DFT results

Crystal, Space group, Theory, Result
Rb2VSe2S, C2/m, r²SCAN+rVV10, ⟨V_Bader⟩(Rb) 28.9 Å³; ⟨V_Bader⟩(V) 10.9 Å³; ⟨V_Bader⟩(Se) 44.5 Å³; ⟨V_Bader⟩(S) 32.7 Å³
Sr4Sn4O11, Pm, DFT-r2SCAN, ⟨V_Bader⟩(Sr) 16.3 Å³; ⟨V_Bader⟩(Sn) 12.4 Å³; ⟨V_Bader⟩(O) 13.7 Å³
layered LiRhO2, R-3m, DFT-r2SCAN, ⟨V_Bader⟩(Li) 3.0 Å³; ⟨V_Bader⟩(Rh) 11.7 Å³; ⟨V_Bader⟩(O) 11.4 Å³
ScCuOS, P222₁, DFT-r2SCAN, ⟨V_Bader⟩(Cu) 20.5 Å³; ⟨V_Bader⟩(Sc) 9.5 Å³; ⟨V_Bader⟩(O) 13.2 Å³; ⟨V_Bader⟩(S) 26.6 Å³
LuKCs₂Cl₆, Fm3̄m, r²SCAN+rVV10, ⟨V_Bader⟩(Cs) 41.7 Å³; ⟨V_Bader⟩(K) 18.7 Å³; ⟨V_Bader⟩(Lu) 12.9 Å³; ⟨V_Bader⟩(Cl) 35.5 Å³
CaRu(PO4)2, C2/m, DFT-r2SCAN, ⟨V_Bader⟩(Ca) 12.5 Å³; ⟨V_Bader⟩(Ru) 10.6 Å³; ⟨V_Bader⟩(P) 2.9 Å³; ⟨V_Bader⟩(O) 14.6 Å³
IrBa₂O₄, P4/mmm, DFT-r2SCAN, ⟨V_Bader⟩(Ba) 24.3 Å³; ⟨V_Bader⟩(Ir) 16.9 Å³; ⟨V_Bader⟩(O) 15.7 Å³
Rh₇Mo, Fm3̄m, DFT-r2SCAN, ⟨V_Bader⟩(Mo) 12.7 Å³; ⟨V_Bader⟩(Rh) 14.1 Å³
CaAgGa, C2/m, DFT-r2SCAN, ⟨V_Bader⟩(Ca) 14.6 Å³; ⟨V_Bader⟩(Ag) 27.0 Å³; ⟨V_Bader⟩(Ga) 24.4 Å³
PdZnAl4, I41/amd, DFT-r2SCAN, ⟨V_Bader⟩(Pd) 34.9 Å³; ⟨V_Bader⟩(Zn) 27.9 Å³; ⟨V_Bader⟩(Al) 10.0 Å³
Hf2ZrNiPt2Al3, Amm2, DFT-r2SCAN, ⟨V_Bader⟩(Hf) 13.6 Å³; ⟨V_Bader⟩(Zr) 13.7 Å³; ⟨V_Bader⟩(Ni) 25.2 Å³; ⟨V_Bader⟩(Pt) 28.9 Å³; ⟨V_Bader⟩(Al) 9.3 Å³
AuRhCa₄, P4/mmm, DFT-r2SCAN, ⟨V_Bader⟩(Ca) 17.2 Å³; ⟨V_Bader⟩(Rh) 51.3 Å³; ⟨V_Bader⟩(Au) 52.5 Å³
calcium cyanamide, Pnma, DFT-r2SCAN, ⟨V_Bader⟩(Ca) 12.4 Å³; ⟨V_Bader⟩(C) 6.9 Å³; ⟨V_Bader⟩(N) 18.4 Å³
Ga₃Pd₁₂Mo, P4/mmm, DFT-r2SCAN, ⟨V_Bader⟩(Mo) 13.2 Å³; ⟨V_Bader⟩(Pd) 15.5 Å³; ⟨V_Bader⟩(Ga) 12.1 Å³
AlAuAgMg, F4̄3m, DFT-r2SCAN, ⟨V_Bader⟩(Mg) 5.5 Å³; ⟨V_Bader⟩(Ag) 21.8 Å³; ⟨V_Bader⟩(Au) 28.8 Å³; ⟨V_Bader⟩(Al) 10.5 Å³
Ac₂PH₂Br, P3̄m1, DFT-r2SCAN, ⟨V_Bader⟩(Ac) 24.8 Å³; ⟨V_Bader⟩(P) 31.4 Å³; ⟨V_Bader⟩(H) 10.2 Å³; ⟨V_Bader⟩(Br) 34.0 Å³